r2SCAN gives SrMgRhH6 [F-43m] a ΔE_f of -0.40 eV per atom.